DFT results

CaPdTl (No. 189) / PBEsol, at 300 K with vibrations / volume at 300 K with vibrations by PBEsol 22.83 Å³ per atom